First-principles data

At the r2SCAN level, hafnium silicon selenide in P4/nmm, No. 129 shows a magnetic moment of 0.00 μB per atom.
According to r2SCAN, ThZrPt in F-43m has a theoretical band gap of 0.00 eV.